First-principles data

## IrCs2Cl2F4 (I4/mmm)
r²SCAN+rVV10 results
magnitude of the Ir spin magnetic moment with spin-orbit coupling: 0.21 μ_B
net spin magnetisation including spin-orbit coupling: 0.37 μB per formula unit

## Ir2MgO6 (P42/mnm)
r2SCAN results
magnitude of the Ir spin magnetic moment with spin-orbit coupling: 0.20 μ_B